Calculated properties

[a collision-limit estimate on CCSD(T)//PBE0-D3(BJ)] gas-phase reaction Pd(PMe3)3 → Pd(PMe3)2 + PMe3 (remark: not checked against measurements): log10 k_∞ (s⁻¹), upper bound, 200 °C = 8.9, log10 k_∞ (s⁻¹), upper bound, 300 °C = 10.5, log10 k_∞ (s⁻¹), upper bound, 400 °C = 11.6
[a collision-limit estimate on ωB97M(2)//PBE0-D3(BJ)] gas-phase reaction [Ga(OH)]2 → 2 Ga(OH) (remark: not checked against measurements): log10 k_∞ (s⁻¹), upper bound, 200 °C = 5.7, log10 k_∞ (s⁻¹), upper bound, 300 °C = 7.8, log10 k_∞ (s⁻¹), upper bound, 400 °C = 9.3